| Formula | Space group | Case | Method | Result |
|---|---|---|---|---|
| VInO3 | #194 | - | LDA | electronic density of states near the Fermi level (within about 0.2 eV) 0.964 states/eV per atom; spin polarization near EF 99.58 %; largest single-site spin moment (m_max) 1.679 Bohr magnetons |
| RhCu7 | #187 | under an applied pressure of 7.5 GPa | PBEsol | electronic density of states near the Fermi level (within about 0.2 eV) 0.391 states/eV per atom |
| NbGe | #71 | - | MS2 | electronic density of states near the Fermi level (within about 0.2 eV) 0.276 states/eV per atom; Fermi velocity averaged over the Fermi surface 3.397 10⁵ m/s |
| Au3Si | #221 | - | HSE06 | electronic density of states near the Fermi level (within about 0.2 eV) 0.306 states/eV per atom; Fermi velocity averaged over the Fermi surface 10.02 10⁵ m/s; arithmetic mean of the Voigt and Reuss shear moduli 10.75 GPa; isotropic Young's modulus in the Voigt–Reuss–Hill (VRH) scheme 31.40 GPa; elastic stiffness constant C11 151.1 GPa; elastic stiffness constant C12 125.7 GPa |
| CoPd5 | #155 | -3% (0001) biaxial strain | PBEsol | electronic density of states near the Fermi level (within about 0.2 eV) 1.226 states/eV per atom; spin polarization near EF -58.76 %; largest single-site spin moment (m_max) 2.223 Bohr magnetons; strain energy 32.29 meV atom⁻¹; ⟨σ∥⟩ (tension positive) -13.21 GPa |
| Ba2Cu3O5 | Immm | - | r2SCAN | electronic density of states near the Fermi level (within about 0.2 eV) 0.293 states/eV per atom |
| LaYFe2CGe2 | #8 | under uniaxial strain of +0.5% in the [100] direction | r2SCAN | electronic density of states near the Fermi level (within about 0.2 eV) 0.502 states/eV per atom; strain energy 0.264 meV atom⁻¹; σ (uniaxial, tension positive) 1.060 GPa |
| Hf2MnS4 | #12 | - | r²SCAN-L | electronic density of states near the Fermi level (within about 0.2 eV) 0.338 states/eV per atom; spin polarization near EF 2.60 %; largest single-site spin moment (m_max) 3.971 Bohr magnetons |